Computed values

compound & system & functional & remark & log10(k/s⁻¹) from the adsorbed state at 250 °C \\
\hline
amorphous SiO$_{2}$ surface bearing 4.1 OH groups per nm² & reaction O-[C4H12NSi]* + Hf(MeCp)2Me(OMe) → O-Hf(MeCp)2(OMe)* + [C4H12NSi]Me (Hf(MeCp)2Me(OMe) = methoxo(methyl)bis(methylcyclopentadienyl)hafnium) at a full inhibitor layer of bis(dimethylamino)dimethylsilane (bound by SiMe2(NMe2)2 + H* → SiC4H12N* + C2H7N; 2.1 per nm²), less one molecule per cell,, 1.45 nm² cell, gas at 10 Pa & transition-state theory on rev-vdW-DF2//r2SCAN+rVV10 & not checked against measurements; a higher saddle may lie on the way; from a constrained structure, not a true saddle; one patch of a glass that a learned potential made; the reference layer relaxed to a lower form; the slab has a lower form; with estimated vibrations & -17.7 \\